Calculated properties

Compound, System, Functional, Remark, Result
clean TiN(100) surface, "MoO2Cl2 adsorbed on a full inhibitor layer of isopropanol (bound by iPrOH → C3H7O* + ½ H2; 5.0 per nm²), less one molecule per cell,, 1.78 nm² cell", transition-state theory on optB88-vdW//r2SCAN+rVV10, not checked against measurements; it binds more strongly between the inhibitors; with estimated vibrations, "activation energy for molecular desorption from the Arrhenius equation at 400 °C 1.52 eV; lg(k_des/s⁻¹), molecular desorption, T = 250 °C 4.4; lg(k_des/s⁻¹), molecular desorption, T = 400 °C 7.7; lg(k_des/s⁻¹), molecular desorption, T = 550 °C 9.8"
amorphous SiO2 with 4.1 OH per nm², "dicarbonyl(cyclopentadienyl)(ethyl)ruthenium adsorbed on a full inhibitor layer of acetic acid (bound by AcOH + OH* → C2H3O2* + H2O; 3.4 per nm²), less one molecule per cell,, 1.45 nm² cell", transition-state theory on optB88-vdW//r2SCAN+rVV10, not checked against measurements; one patch of a glass that a learned potential made; the slab has a lower form; with estimated vibrations, "activation energy for molecular desorption from the Arrhenius equation at 250 °C 0.80 eV; lg(k_des/s⁻¹), molecular desorption, T = 150 °C 8.4; lg(k_des/s⁻¹), molecular desorption, T = 250 °C 10.2; lg(k_des/s⁻¹), molecular desorption, T = 350 °C 11.5"
clean W(110) surface, "MoCl5 adsorbed on a full inhibitor layer of acetone (bound by acetone → C3H5O* + ½ H2; 4.7 per nm²), 1.48 nm² cell", transition-state theory on optB88-vdW//r2SCAN+rVV10, "not checked against measurements; each molecule is taken to wait as the bound ion; the adsorbed precursor is ionized, so this holds only at about one per cell; with estimated vibrations", "activation energy for molecular desorption from the Arrhenius equation at 400 °C 1.62 eV; lg(k_des/s⁻¹), molecular desorption, T = 250 °C 1.2; lg(k_des/s⁻¹), molecular desorption, T = 400 °C 4.7; lg(k_des/s⁻¹), molecular desorption, T = 550 °C 6.9"
clean Mo(110) surface, "MoO2Cl2 adsorbed on a full inhibitor layer of pyridine (bound by pyridine → C5H4N* + ½ H2; 4.6 per nm²), 1.54 nm² cell", transition-state theory on optB88-vdW//r2SCAN+rVV10, "not checked against measurements; it binds more strongly between the inhibitors; the adsorbed precursor is ionized, so this holds only at about one per cell; with estimated vibrations", "activation energy for molecular desorption from the Arrhenius equation at 400 °C 1.12 eV; lg(k_des/s⁻¹), molecular desorption, T = 250 °C 5.6; lg(k_des/s⁻¹), molecular desorption, T = 400 °C 8.1; lg(k_des/s⁻¹), molecular desorption, T = 550 °C 9.6"
bare Ru(0001), "bis(acetylacetonato)dicarbonylruthenium adsorbed on a full inhibitor layer of bis(dimethylamino)dimethylsilane (bound by SiMe2(NMe2)2 → SiC6H17N2* + ½ H2; 1.9 per nm²), less one molecule per cell,, 1.57 nm² cell", transition-state theory on rev-vdW-DF2//r2SCAN+rVV10, not checked against measurements; with estimated vibrations, "activation energy for molecular desorption from the Arrhenius equation at 250 °C 2.15 eV; lg(k_des/s⁻¹), molecular desorption, T = 150 °C -5.2; lg(k_des/s⁻¹), molecular desorption, T = 250 °C -0.3; lg(k_des/s⁻¹), molecular desorption, T = 350 °C 3.0"
"amorphous WO₃ slab with a surface OH density of 4.1 per nm², modeling the native oxide on tungsten", "HfCl4 adsorbed on a full inhibitor layer of 3-hexyne (bound by hexyne + H* → C6H11*; 2.7 per nm²), less one molecule per cell,, 1.46 nm² cell", transition-state theory on optB88-vdW//r2SCAN+rVV10, "not checked against measurements; one patch of a glass that a learned potential made; the adsorbed precursor has a lower state, perhaps behind a barrier; with estimated vibrations", "activation energy for molecular desorption from the Arrhenius equation at 250 °C 1.00 eV; lg(k_des/s⁻¹), molecular desorption, T = 150 °C 4.7; lg(k_des/s⁻¹), molecular desorption, T = 250 °C 7.0; lg(k_des/s⁻¹), molecular desorption, T = 350 °C 8.5"
clean Cu(110) surface, "MoO2Cl2 adsorbed on a full inhibitor layer of aniline (bound by aniline → C6H6N* + ½ H2; 3.7 per nm²), less one molecule per cell,, 1.08 nm² cell", transition-state theory on r2SCAN+rVV10, not checked against measurements; with estimated vibrations, "activation energy for molecular desorption from the Arrhenius equation at 400 °C 2.75 eV; log10 of the prefactor of molecular desorption in s⁻¹ at 400 °C 17.2; lg(k_des/s⁻¹), molecular desorption, T = 250 °C -9.3; lg(k_des/s⁻¹), molecular desorption, T = 400 °C -3.4; lg(k_des/s⁻¹), molecular desorption, T = 550 °C 0.3"
(-111) facet of monoclinic HfO₂ bearing 2.3 terminal and 6.9 bridging chlorine atoms per square nanometer, "tetrakis(tert-butoxo)hafnium adsorbed, 1.31 nm² cell", transition-state theory on HSE06-D3(BJ)//r2SCAN+rVV10, not checked against measurements; includes the strain of a crowded layer, "activation energy for molecular desorption from the Arrhenius equation at 250 °C 1.10 eV; lg(k_des/s⁻¹), molecular desorption, T = 150 °C 6.1; lg(k_des/s⁻¹), molecular desorption, T = 250 °C 8.6; lg(k_des/s⁻¹), molecular desorption, T = 350 °C 10.3; lg(k_des/s⁻¹), molecular desorption, T = 450 °C 11.5"